InGaPSb in #160, -0.75% equibiaxial strain in (0001) by MACE-MPA-0 (machine-learned potential) => strain energy 1.160 meV/atom, average in-plane stress (tensile positive) -0.894 GPa